DFT results

[DFT (PBEsol)] Sc8As4S3 (C2/m), (20-1) surface: surface energy γ = 0.77 J/m²
[DFT (r2SCAN)] ZnInAsTe (#160), (11-20)-oriented surface: surface energy γ = 0.45 J/m²
[DFT (r2SCAN)] LiRhIn2 (#225), (210)-oriented surface: surface energy γ = 1.10 J/m²
[r2SCAN+rVV10] Ga3AlSb4 (P-43m), (210) surface: surface energy γ = 0.86 J/m²
[DFT (r2SCAN)] Co2CrGa Heusler alloy, (331)-oriented surface: surface energy γ = 2.45 J/m²
[DFT (r2SCAN)] ZnSc3N2 (#194), (20-21)-oriented surface (remark: perhaps lowered by a distortion): surface energy γ = 1.33 J/m²
[r2SCAN+rVV10] trinickel boride (#62), (021)-oriented surface, spin-restricted: surface energy γ = 2.92 J/m²
[DFT (r2SCAN)] As2TeSe2 (C2/m), (401) surface: surface energy γ = 0.08 J/m²
[DFT (r2SCAN)] tristrontium aluminate (#161), (02-21)-oriented surface (remark: may be polar): surface energy γ = 1.33 J/m²
[DFT (r2SCAN)] Ca7Zn24PdO32 (#1), (1-10)-oriented surface: surface energy γ = 0.76 J/m²
[DFT (r2SCAN)] Zr4NiZn (I422), (111) surface, no spin: surface energy γ = 1.78 J/m²
[DFT (r2SCAN)] Pr3CuSi2 (#62), (102)-oriented surface: surface energy γ = 1.03 J/m²
[DFT (r2SCAN)] RuIn2 (Fddd), (311) surface: surface energy γ = 1.09 J/m²
[r2SCAN+rVV10] Ag2CdGeSe4 (#82), (110)-oriented surface (remark: perhaps lowered by a distortion): surface energy γ = 0.52 J/m²
[DFT (PBEsol)] Nb7Ni6 (R-3m), (10-11) surface, no spin: surface energy γ = 2.71 J/m²
[r2SCAN+rVV10] Cu2GeTe2S (#36), (110)-oriented surface: surface energy γ = 0.43 J/m²
[DFT (r2SCAN)] lanthanum pentaphosphide (#11), (012)-oriented surface: surface energy γ = 0.65 J/m²
[r2SCAN+rVV10] La3Zn11 (Immm), (012) surface: surface energy γ = 1.28 J/m²
[DFT (r2SCAN)] C15 CaPt2, (111)-oriented surface: surface energy γ = 1.40 J/m²
[DFT (r2SCAN)] MnFeSi2 (P21), (100) surface: surface energy γ = 1.94 J/m²
[DFT (r2SCAN)] LiVMoO6 (#8), (001)-oriented surface (remark: may be polar): surface energy γ = 0.45 J/m²
[DFT (r2SCAN)] Cu3Nb2O8 (#2), (112)-oriented surface: surface energy γ = 0.78 J/m²
[DFT (r2SCAN)] Ag16TiGe7O24 (#1), (311)-oriented surface: surface energy γ = 0.62 J/m²
[DFT (r2SCAN)] Ti7SnNb8Sb8O48 (#1), (11-2)-oriented surface: surface energy γ = 0.96 J/m²
[DFT (r2SCAN)] Sc5ZrC4 (#12), (10-1)-oriented surface: surface energy γ = 1.21 J/m²
[r2SCAN+rVV10] Sr3HgO (#221), (211)-oriented surface: surface energy γ = 0.65 J/m²
[DFT (r2SCAN)] LiWRu2 (Fm-3m), (331) surface: surface energy γ = 2.66 J/m²
[r2SCAN+rVV10] rock-salt lanthanum monosulfide (#225), (100)-oriented surface: surface energy γ = 0.80 J/m²
[DFT (r2SCAN)] AgZr15O32 (#1), (-113)-oriented surface: surface energy γ = 1.23 J/m²
[r2SCAN+rVV10] Ce3HgO (#221), (210)-oriented surface: surface energy γ = 1.25 J/m²
[DFT (r2SCAN)] Hf2ZrFe9 (#166), (10-11)-oriented surface: surface energy γ = 2.52 J/m²
[DFT (r2SCAN)] Sr2Nb5O9 (#123), (001)-oriented surface: surface energy γ = 1.16 J/m²